Calculated properties

Q: What does r2SCAN+rVV10 on r2SCAN geometries give for one impact of a neutral 25 eV Ar atom on CH<sub>3</sub>-terminated Si(111) (incident along the normal, on a line that passes 1.03 Å from H 2.3 Å above the top and 1.30 Å from H 2.3 Å above the top, slab at 0 K, at the moment of the greatest force on the projectile) (remark: not checked against measurements; one trajectory, not a mean)?
A: The potential energy change ΔE<sub>pot</sub> from the resting slab and far-off projectile is 16.32 eV.

Q: What does RPBE on r2SCAN geometries give for one impact of a neutral 25 eV Ne atom on amorphous Si<sub>3</sub>N<sub>4</sub> bearing fluorine and NH in a rearranged geometry (incident along the surface normal, aim point 0.1 Å from the topmost Si, trajectory 0.69 Å from F (0.6 Å above the top) and 0.10 Å from Si (0.8 Å below the top), T = 0 K, at peak force on the projectile) (remark: not checked against measurements; one trajectory, not a mean; a learned potential made the glass)?
A: The potential energy change ΔE<sub>pot</sub> from the resting slab and far-off projectile is 9.96 eV.